Computed values

compound, symmetry, system, functional, remark, result
trigonal Y3Sb2S (10-10), "P-3m1, No. 164", 10.8-Å-thick slab, hybrid DFT (HSE06), -, work function 3.35 eV
rhombohedral Fe3Mg2P, "R-3m, No. 166", "Zn substituting for Fe, substitution level 1/12", DFT (PBEsol), not the ground state, density of states within about 0.4 eV of the Fermi level 0.727 states/eV per atom; spin polarisation near the Fermi level -32.77 %; net spin moment of the cell 16.65 μB; largest spin moment on one atom 1.737 μB